First-principles data

dried amorphous SiO2, with strained, exposed Si and 1.4 free OH per nm², BCl3 adsorbed, 1.45 nm² cell by HSE06-D3(BJ)//r2SCAN+rVV10 (remark: not checked against measurements; one patch of a glass that a learned potential made; the slab has a lower form) => molecular ΔE_ads (negative for binding) -0.66 eV
an isolated pair of neutral In and Tl atoms, lowest electronic state found, relative to the separate atoms by scalar-relativistic r2SCAN (remark: not checked against measurements) => interatomic potential at 0.4 Å 8657.0 eV, interatomic potential at 0.45 Å 6052.9 eV, interatomic potential at 0.5 Å 4382.5 eV, interatomic potential at 0.6 Å 2465.8 eV, interatomic potential at 0.7 Å 1429.6 eV, interatomic potential at 0.8 Å 851.8 eV
gaseous TeH, name: tellurium monohydride by PBE0-D3(BJ)//ωB97X-D3(BJ) (remark: not checked against measurements) => first vertical ionization energy 9.06 eV, adiabatic ionization potential 9.06 eV, vertical electron affinity EA_v 1.98 eV, vertical detachment energy of the anion 1.98 eV
diffusion of the pair of substitutional S and a vacancy on Al sites along the Σ5 (210)[001] symmetric tilt grain boundary in L12 Al3Sc by r2SCAN (remark: not checked against measurements) => [001] migration barrier 1.44 eV, [12̄0] migration barrier 1.53 eV, migration barrier along the easiest direction, referenced to bulk 0.04 eV, migration barrier in the easiest direction minus the bulk's, plus the segregation energy -2.30 eV